r²SCAN predicts that ScHf2Ni4Si4 (Immm) has a CIE 1976 lightness of 75, an a* value of 2, a CIELAB b* (+ yellow, − blue) of 0.00 and a metric chroma C*_ab of 2.